First-principles data

DFT-PBE run on Ge4Si3Sn (Cm), ordered, space group Cm, 46% unlike pairs finished: ΔE relative to the Cm ordered structure (42% unlike pairs) = -6.637 meV atom⁻¹
PET-OMat-S (machine-learned potential) run on GeSnSSe (R3m) finished: volume = 24.7 Å³/atom
DFT-PBE run on S4Se2Sn3, sheet, in the Mo3S4Se2 lattice finished: electronic DOS in a window of about ±0.2 eV centered on the Fermi energy = 0.308 states/eV per atom
DFT-r2SCAN run on C2N3Ti4V (R3m) finished: electronic DOS in a window of about ±0.2 eV centered on the Fermi energy = 0.397 states/eV per atom
DFT-PBE run on CuPt (P4/mmm), at a pressure of 4.5 GPa finished: average v_F = 4.179 10⁵ m/s
DFT-PBEsol run on ilmenite-type LiNbO3, (10-10) biaxial strain, ε_∥ = +2.4%, ε_⊥ = 0 (remark: doubtful) finished: harmonic average of the effective mass of holes over crystal directions = 1.899 m_e
PET-OMAD-S (machine-learned potential) run on W2Se3S, sheet, +2.4% biaxial strain in its plane finished: strain energy E_s = 16.73 meV atom⁻¹, average in-plane stress (tensile positive) = 3.520 N/m
MACE-MPA-0 (machine-learned potential) run on MgPbSe2 (R-3m) finished: lowest optical phonon frequency at Γ (imaginary shown as negative) = 56.44 cm-1
DFT (LDA) run on CuV2S4 (Fd-3m), at 4.5 GPa finished: computed band gap = 0.00 eV; vs measured: CuV2S4 (spinel, Fd-3m) at ambient pressure: band gap = 0 eV (a metal, no gap)
PBE+D3(BJ) run on Al4SSe3 (P3m1) finished: volume = 23.7 Å³/atom
PBE+SOC run on Heusler AlCu2Zr (Fm-3m) finished: electronic DOS in a window of about ±0.2 eV centered on the Fermi energy = 0.323 states/eV per atom, average v_F = 7.008 10⁵ m/s
DFT-r2SCAN run on CeO6Th2 (Immm), uniaxial strain ∥ [001]: -0.8% (remark: doubtful) finished: harmonic average of the effective mass of holes over crystal directions = 1.287 m_e